DFT-r2SCAN predicts that KNaAs3 [Fddd] has a crystallographic density Dx of 3.42 g/cc and an energy of cohesion of 2.57 eV/atom. DFT-r2SCAN gives In₅Zr₈N₁₁ (indium zirconium nitride) [R3̄m, no. 166] a volume of 15.2 Å^3/atom. DFT-r2SCAN predicts that intermetallic Ca₃Ni₃Au₂ [R3̄m, no. 166] has a volume of 18.9 Å^3/atom. DFT-r2SCAN predicts that InReN2 [I-42d] has a magnetic moment per atom of 0.00 Bohr magnetons per atom.